DFT results

We ran r²SCAN on a neutral Ta-site vacancy in ordered AlTa₀.₅Nb₀.₅O₄ [Pnc2] (48 atoms/cell) and found that its average outward breathing displacement of the defect's nearest neighbours is 0.144 angstrom and its maximum change in position of a host atom is 0.326 angstrom.